Calculated properties

With SevenNet-0 (machine-learned potential), we obtain for a neutral native silicon interstitial in orthorhombic ordered Ge0.8Si0.2 (space group Imma, no. 74) (in the silicon-rich limit, using a cell of 30 atoms) an energy of formation of 2.24 eV. With PET-MAD-S 1.6 (machine-learned potential), we obtain for a neutral vacancy on the arsenic sublattice (site 1 of 5) in monoclinic Al6PAs5 (space group Cm, no. 8) (24-site supercell, all Δμ = 0 relative to the elemental phases) an energy of formation of 4.22 eV. Calculations on a neutral vacancy on the cadmium sublattice (site 3 of 5) in trigonal ZnCd5SSe5 (space group P3m1, no. 156) (36-site supercell, all Δμ = 0 relative to the elemental phases) with MACE-MPA-0 (machine-learned potential) yield an energy of formation of 2.40 eV. Calculations on a neutral hydrogen interstitial in cubic OsNaBa2O6 (space group Fm-3m, no. 225) (30-site supercell, all Δμ = 0 relative to the elemental phases) with r2SCAN meta-GGA (remark: doubtful: it includes the strain energy of another functional's geometry) yield an energy of formation of -0.61 eV.